Computed values

When HfCl4 adsorbed on a full inhibitor layer of 1,2,4-triazole (bound by triazole + OH* → C2H2N3* + H2O; 4.2 per nm²), less one molecule per cell, on amorphous HfO2 with 6.7 OH per nm² (1.19 nm² cell) is calculated with transition-state theory on ωB97M-V//r²SCAN+rVV10 (remark: not checked against measurements; one patch of a glass that a learned potential made; the adsorbed precursor has a lower state, perhaps behind a barrier; with estimated vibrations), the activation energy for molecular desorption from the Arrhenius equation at 250 °C is 1.49 eV, the log10 of the molecular desorption rate constant in s⁻¹ at 150 °C is -0.3, the log10 of the molecular desorption rate constant in s⁻¹ at 250 °C is 3.1 and the log10 of the molecular desorption rate constant in s⁻¹ at 350 °C is 5.4.

When the reaction Ru(cymene)(chd) → Ru(cymene)* + chd* (Ru(cymene)(chd) = (1,3-cyclohexadiene)(p-cymene)ruthenium) at a full inhibitor layer of acetylacetone (enol) (bound by Hacac → C5H7O2* + ½ H2; 3.4 per nm²) on bare TiN(100) surface (slab cell with a surface area of 1.78 nm²) is calculated with rev-vdW-DF2//r²SCAN+rVV10 (remark: not checked against measurements; a surface atom is drawn up, over an unknown barrier; from a constrained structure, not a true saddle; its electronic state is in doubt), the transition-state energy relative to the separated reactants is 6.57 eV and the ΔE‡ (from the adsorbed state) is 7.21 eV.

When the reaction CoCp(CO)2 → Co(C5H5)(CO)* + CO (CoCp(CO)2 = dicarbonyl(cyclopentadienyl)cobalt) at a full inhibitor layer of bis(dimethylamino)dimethylsilane (bound by SiMe2(NMe2)2 + H* → SiC4H12N* + C2H7N; 2.1 per nm²) on a-SiO₂ with a surface OH coverage of 4.1 per nm² (1.45 nm² slab cell, gas phase at 10 Pa) is calculated with transition-state theory on optB88-vdW//r²SCAN+rVV10 (remark: not checked against measurements; its electronic state is in doubt; one patch of a glass that a learned potential made; the slab has a lower form; with estimated vibrations), the log10(k/s⁻¹) from the adsorbed state at 250 °C is -8.0.

When the reaction Ir(acac)3 → C15H20IrO6* + H* (by C-H scission; Ir(acac)3 = tris(acetylacetonato)iridium) at a full inhibitor layer of (dimethylamino)trimethylsilane (bound by SiMe3(NMe2) → SiC5H14N* + ½ H2; 1.9 per nm²), less one molecule per cell, on bare Ru(0001) surface (1.57 nm² slab cell, gas phase at 10 Pa) is calculated with transition-state theory on rev-vdW-DF2//r²SCAN+rVV10 (remark: not checked against measurements; assumes that the H is carried off; with estimated vibrations), the base-10 logarithm of the per-site net rate in s⁻¹ at 150 °C, assuming no competing reactions is 4.1, the base-10 logarithm of the per-site net rate in s⁻¹ at 250 °C, assuming no competing reactions is 3.5 and the base-10 logarithm of the per-site net rate in s⁻¹ at 350 °C, assuming no competing reactions is 2.1.

When the reaction [C6H6N]* + NiCp2 → C5H5* + [C6H6N]Ni(C5H5) (NiCp2 = bis(cyclopentadienyl)nickel) at a full inhibitor layer of aniline (bound by aniline → C6H6N* + ½ H2; 5.4 per nm²) on bare Cu(111) (1.48 nm² cell) is calculated with rev-vdW-DF2//r²SCAN+rVV10 (remark: not checked against measurements; a surface atom is drawn up, over an unknown barrier; from a constrained structure, not a true saddle), the transition-state energy relative to the separated reactants is 2.46 eV and the ΔE‡ (from the adsorbed state) is 2.83 eV.